DFT results

IrAl3 [P63/mmc] was studied in DFT (r2SCAN), where its magnetic moment equals 0.0 μB/atom.